Calculations on the reaction Ru(cymene)(chd) → C16H21Ru* + H* (by C-H scission; Ru(cymene)(chd) = (1,3-cyclohexadiene)(p-cymene)ruthenium) on bare Pt(111) (1.07 nm² cell, gas at 10 Pa) with transition-state theory on r2SCAN+rVV10 (remark: this method missed its lab check on sticking probabilities; a higher saddle may lie on the way; assumes that the H is carried off; crowded by its periodic images; its electronic state is in doubt; the adsorbed molecule has a nearly broken bond) yield a log10 of the net rate per site in s⁻¹, ignoring competing reactions (150 °C) of 1.8, a log10 of the net rate per site in s⁻¹, ignoring competing reactions (250 °C) of 3.7, a log10 of the net rate per site in s⁻¹, ignoring competing reactions (350 °C) of 4.1 and a log10 of the net rate per site in s⁻¹, ignoring competing reactions (450 °C) of 4.0.